Formula & Functional & Remark & Calculated Tauc gap [eV] & RI at 633 nm \\
\hline
melt-quenched amorphous Si0.82Zr0.18O0.49N & r2SCAN with HSE06's shift & a learned potential made the glass & 3.502 & 2.045 \\
melt-quenched amorphous Nb2O5-SiO2-ZrO2 (molar ratio 43.9:37.4:18.7) & r2SCAN with HSE06's shift & a learned potential made the glass & 4.359 & 2.002 \\